{"compound": "B3 N6 Na1 Pb4", "space_group": "Im-3m, No. 229", "method": "HISS", "Hill shear modulus [GPa]": 42.06, "VRH Young's modulus [GPa]": 108.6, "C11 [GPa]": 145.4, "C12 [GPa]": 57.10, "C44 [GPa]": 40.71, "Poisson's ratio (Voigt–Reuss–Hill average)": 0.291}
{"compound": "Ag1 Co1", "space_group": "P-3m1, No. 164", "method": "EAM (force field)", "Hill shear modulus [GPa]": 45.82, "VRH Young's modulus [GPa]": 123.3, "C11 [GPa]": 206.6, "C12 [GPa]": 115.9, "C13 [GPa]": 86.87, "C33 [GPa]": 209.3}
{"compound": "N8 Sc3 Ti5", "space_group": "R-3m, No. 166", "method": "PET-MAD-S 1.6 (machine-learned potential)", "Hill shear modulus [GPa]": 167.5, "VRH Young's modulus [GPa]": 408.6, "C11 [GPa]": 458.4, "C12 [GPa]": 125.4, "C13 [GPa]": 145.2, "C33 [GPa]": 440.0}
{"compound": "Sr2LaIr6Si6", "space_group": "Fmmm", "method": "PET-OMAD-S (machine-learned potential)", "Hill shear modulus [GPa]": 92.60, "VRH Young's modulus [GPa]": 224.6, "max. Γ phonon freq. (computed cell) [1/cm]": 400.2, "E_mix (ref. SrIr2Si2 and LaIr2Si2, both I4/mmm) [meV/atom]": 1.320, "Poisson's ratio (Voigt–Reuss–Hill average)": 0.212, "longitudinal wave velocity of the polycrystalline aggregate [km s⁻¹]": 4.933}
{"compound": "MgTe", "space_group": "Cmc21", "method": "HSE06", "Hill shear modulus [GPa]": 13.20, "VRH Young's modulus [GPa]": 35.42, "Poisson's ratio (Voigt–Reuss–Hill average)": 0.342, "longitudinal wave velocity of the polycrystalline aggregate [km s⁻¹]": 3.828, "polycrystalline transverse sound velocity [km s⁻¹]": 1.877, "Debye temperature from elastic wave velocities [K]": 194.4}
{"compound": "Bi1 F2 Sr2", "space_group": "I4/mmm, No. 139", "method": "PET-MAD-S 1.6 (machine-learned potential)", "Hill shear modulus [GPa]": 21.69, "VRH Young's modulus [GPa]": 56.22, "C11 [GPa]": 66.28, "C12 [GPa]": 39.08, "C13 [GPa]": 31.00, "C33 [GPa]": 78.60}
{"compound": "LiNbO3-type zinc metastannate", "space_group": "R3c, No. 161", "method": "PBEsol", "Hill shear modulus [GPa]": 77.94, "VRH Young's modulus [GPa]": 205.1, "C11 [GPa]": 317.0, "C12 [GPa]": 151.8, "C13 [GPa]": 124.3, "C33 [GPa]": 252.7}
{"compound": "F2 Li5 Na1 Te2", "space_group": "I4/mmm, No. 139", "method": "PBEsol", "Hill shear modulus [GPa]": 28.41, "VRH Young's modulus [GPa]": 68.98, "max. Γ phonon freq. (computed cell) [1/cm]": 443.3, "E_mix (ref. Na3TeF and Li3TeF, both Pm-3m) [meV/atom]": 25.55, "Poisson's ratio (Voigt–Reuss–Hill average)": 0.214, "longitudinal wave velocity of the polycrystalline aggregate [km s⁻¹]": 4.567}
{"compound": "In3 Li2 Na1 Nb3 Rh3", "space_group": "Imm2, No. 44", "method": "SevenNet-l3i5 (machine-learned potential)", "Hill shear modulus [GPa]": 18.54, "VRH Young's modulus [GPa]": 53.52, "max. Γ phonon freq. (computed cell) [1/cm]": 394.2, "E_mix (ref. LiNbRhIn and NaNbRhIn, both F-43m) [meV/atom]": -10.45, "Poisson's ratio (Voigt–Reuss–Hill average)": 0.444, "longitudinal wave velocity of the polycrystalline aggregate [km s⁻¹]": 4.768}
{"compound": "Ga1 In3 S1 Se2 Te1", "space_group": "Pm, No. 6", "method": "PET-OMAD-S+D3(BJ) (machine-learned potential)", "Hill shear modulus [GPa]": 17.12, "VRH Young's modulus [GPa]": 43.84, "max. Γ phonon freq. (computed cell) [1/cm]": 308.0, "E_mix (ref. In4TeSe2S and Ga4TeSe2S, both Pm) [meV/atom]": -1.859, "Poisson's ratio (Voigt–Reuss–Hill average)": 0.280}
{"compound": "S4 Sn1 Ti1", "space_group": "P21/c, No. 14", "method": "PET-OMAD-S (machine-learned potential)", "Hill shear modulus [GPa]": 36.47, "VRH Young's modulus [GPa]": 95.87, "Poisson's ratio (Voigt–Reuss–Hill average)": 0.314, "longitudinal wave velocity of the polycrystalline aggregate [km s⁻¹]": 5.586, "polycrystalline transverse sound velocity [km s⁻¹]": 2.907, "Debye temperature from elastic wave velocities [K]": 363.6}
{"compound": "Ag4 Ta1", "space_group": "I4/m, No. 87", "method": "SevenNet-0 (machine-learned potential)", "Hill shear modulus [GPa]": 19.54, "VRH Young's modulus [GPa]": 55.36, "C11 [GPa]": 137.8, "C12 [GPa]": 92.52, "C13 [GPa]": 106.8, "C33 [GPa]": 112.7}
{"compound": "Co2 Ge1 Sc2 Si1", "space_group": "P4mm, No. 99", "method": "MACE-MPA-0 (machine-learned potential)", "Hill shear modulus [GPa]": 57.66, "VRH Young's modulus [GPa]": 145.7, "C11 [GPa]": 178.4, "C12 [GPa]": 56.31, "C13 [GPa]": 77.43, "C33 [GPa]": 144.2}
{"compound": "Mo2 Nb1 Ta4", "space_group": "Cmmm, No. 65", "method": "PET-MAD-S 1.6 (machine-learned potential)", "Hill shear modulus [GPa]": 77.65, "VRH Young's modulus [GPa]": 204.9, "max. Γ phonon freq. (computed cell) [1/cm]": 331.6, "E_mix (ref. Ta4Nb3 and Ta4Mo3, both P6/mmm) [meV/atom]": -1.477, "Poisson's ratio (Voigt–Reuss–Hill average)": 0.320, "longitudinal wave velocity of the polycrystalline aggregate [km s⁻¹]": 4.643}
{"compound": "Ag1 Al1 Cu3 Ti1", "space_group": "Amm2, No. 38", "method": "PET-MAD-S 1.6 (machine-learned potential)", "Hill shear modulus [GPa]": 43.80, "VRH Young's modulus [GPa]": 118.0, "max. Γ phonon freq. (computed cell) [1/cm]": 309.6, "E_mix (ref. TiCu4Al and TiAg4Al, both Cmmm) [meV/atom]": 47.96, "Poisson's ratio (Voigt–Reuss–Hill average)": 0.347, "longitudinal wave velocity of the polycrystalline aggregate [km s⁻¹]": 4.976}
{"compound": "O6 Pt2 Sn1", "space_group": "C2/m, No. 12", "method": "SevenNet-l3i5+D3(BJ) (machine-learned potential)", "Hill shear modulus [GPa]": 34.97, "VRH Young's modulus [GPa]": 89.33, "Poisson's ratio (Voigt–Reuss–Hill average)": 0.277}
{"compound": "RhAsSe", "space_group": "P213", "method": "PBEsol", "Hill shear modulus [GPa]": 89.56, "VRH Young's modulus [GPa]": 224.6, "C11 [GPa]": 311.7, "C12 [GPa]": 72.18, "C44 [GPa]": 73.64, "Poisson's ratio (Voigt–Reuss–Hill average)": 0.254}
{"compound": "Mn7As3P", "space_group": "Amm2", "method": "PET-OMat-S (machine-learned potential)", "Hill shear modulus [GPa]": 46.52, "VRH Young's modulus [GPa]": 122.5, "max. Γ phonon freq. (computed cell) [1/cm]": 404.3, "E_mix (ref. Mn7P4 and Mn7As4, both P-6m2) [meV/atom]": 18.2, "Poisson's ratio (Voigt–Reuss–Hill average)": 0.317, "longitudinal wave velocity of the polycrystalline aggregate [km s⁻¹]": 4.922}
{"compound": "Fe1 Pt2 Ta1", "space_group": "I4/mmm, No. 139", "method": "EAM (force field)", "Hill shear modulus [GPa]": 56.07, "VRH Young's modulus [GPa]": 155.4, "C11 [GPa]": 269.9, "C12 [GPa]": 228.1, "C13 [GPa]": 203.6, "C33 [GPa]": 248.6}
{"compound": "Ni2GaS3", "space_group": "Cc", "method": "MACE-MPA-0 (machine-learned potential)", "Hill shear modulus [GPa]": 26.62, "VRH Young's modulus [GPa]": 71.76, "Poisson's ratio (Voigt–Reuss–Hill average)": 0.348, "longitudinal wave velocity of the polycrystalline aggregate [km s⁻¹]": 5.060, "polycrystalline transverse sound velocity [km s⁻¹]": 2.444, "Debye temperature from elastic wave velocities [K]": 314.5}
{"compound": "ScCu5", "space_group": "F-43m", "method": "PET-MAD-S 1.6 (machine-learned potential)", "Hill shear modulus [GPa]": 54.04, "VRH Young's modulus [GPa]": 140.0, "C11 [GPa]": 171.7, "C12 [GPa]": 85.06, "C44 [GPa]": 62.65, "Poisson's ratio (Voigt–Reuss–Hill average)": 0.295}
{"compound": "Mo3 Ti4", "space_group": "Cm, No. 8", "method": "EAM (force field)", "Hill shear modulus [GPa]": 69.53, "VRH Young's modulus [GPa]": 181.7, "Poisson's ratio (Voigt–Reuss–Hill average)": 0.306, "longitudinal wave velocity of the polycrystalline aggregate [km s⁻¹]": 6.037, "polycrystalline transverse sound velocity [km s⁻¹]": 3.190, "Debye temperature from elastic wave velocities [K]": 415.9}
{"compound": "Ag3 Ni4 Pd1", "space_group": "Fmmm, No. 69", "method": "MACE-MPA-0 (machine-learned potential)", "Hill shear modulus [GPa]": 52.63, "VRH Young's modulus [GPa]": 138.5, "max. Γ phonon freq. (computed cell) [1/cm]": 218.2, "E_mix (ref. Pd5Ag3 and Ni5Ag3, both Fmmm) [meV/atom]": 18.20, "Poisson's ratio (Voigt–Reuss–Hill average)": 0.316, "longitudinal wave velocity of the polycrystalline aggregate [km s⁻¹]": 4.470}
{"compound": "Al1 Ga1 Ni1 Y1", "space_group": "Cmc21, No. 36", "method": "MACE-MPA-0 (machine-learned potential)", "Hill shear modulus [GPa]": 47.19, "VRH Young's modulus [GPa]": 118.5, "E_mix (ref. YNiGa2 and YNiAl2, both Cmcm) [meV/atom]": 4.727, "Poisson's ratio (Voigt–Reuss–Hill average)": 0.255, "longitudinal wave velocity of the polycrystalline aggregate [km s⁻¹]": 4.987, "polycrystalline transverse sound velocity [km s⁻¹]": 2.859}